Formula, Space group, Theory, Remark, Result
La₃YIn₄S₁₂, #6, GGA-PBEsol, without LO-TO splitting, highest-frequency Γ mode without LO–TO splitting 319 cm-1
Cs2TlInBr4, P2/m, r2SCAN+SOC, -, mean atomic volume 42.4 A^3/atom